Calculated properties

Sc2CaTiO6 (R3) | SevenNet-l3i5 (machine-learned potential) | atomic volume 12.2 Å3/atom
InGaAlN3 (Cm), -1.5% biaxial strain in the (001) plane | PBE0@PBE | calculated band gap 3.16 eV
zincblende ZnO, (110)-plane biaxial strain: -3% | DFT-LDA | calculated E_g (direct) 0.906 eV [measured: unstrained ZnO (zinc blende, F-43m): band gap 3.27 eV]
MoSeTe (No. 160) | GGA-PBEsol (remark: doubtful: it includes the strain energy of another functional's geometry) | formation enthalpy -0.39 eV/atom